DFT results

With SCAN, we obtain for ordered W<sub>0.5</sub>Mo<sub>0.5</sub>O<sub>3</sub> (space group P2<sub>1</sub>) (remark: doubtful) a hole mass (harmonic mean over directions) of 1.624 m_e.
Calculations on HfTa<sub>2</sub>MoC<sub>4</sub> (space group R3m) with MACE-MPA-0 (machine-learned potential) yield a shear modulus (Hill average) of 199.9 GPa, a Young's modulus (Hill average) of 502.4 GPa, an elastic constant C11 of 600.8 GPa, an elastic constant C12 of 207.1 GPa, an elastic constant C13 of 229.5 GPa and an elastic constant C33 of 563.1 GPa.
Calculations on ordered In<sub>0.5</sub>Al<sub>0.5</sub>Sb (space group Cm) ([001] axis strained uniaxially by +2%) with GGA-PBEsol yield a lattice constant a of 16.52 Å, a lattice constant b of 4.455 Å, a lattice constant c of 10.88 Å, a density of 4.990 g/cm³, a mean distance to the nearest neighbour of 2.713 Å and a shortest distance from Sb to its first shell of neighbours of 2.650 Å.
With PET-OMAD-S+D3(BJ) (machine-learned potential), we obtain for ordered YSc<sub>1.5</sub>Al<sub>0.5</sub>N<sub>3</sub> (space group C2/m) a formation energy of -1.91 eV per atom.
Calculations on K<sub>3</sub>ClI<sub>2</sub> (space group P-3m1) (biaxial ε<sub>∥</sub> = -2.4%, (11-20) plane) with MACE-MPA-0 (machine-learned potential) yield an energy relative to the unstrained cell of 3.427 meV/atom and a mean in-plane stress, positive in tension of -0.571 GPa.
Calculations on ordered Rb<sub>0.75</sub>Cs<sub>0.25</sub>Cl<sub>0.75</sub>I<sub>0.25</sub> (space group Pm-3m) with HSE06@PBE yield a theoretical band gap of 5.38 eV.
Calculations on BaTiO<sub>2</sub>S (space group P4/mmm) with PBE+U yield a bulk modulus of 111 GPa.
With DFT-LDA, we obtain for ordered LiTa<sub>0.5</sub>Nb<sub>0.5</sub>O<sub>3</sub> (space group R-3) a theoretical smallest direct gap of 2.867 eV.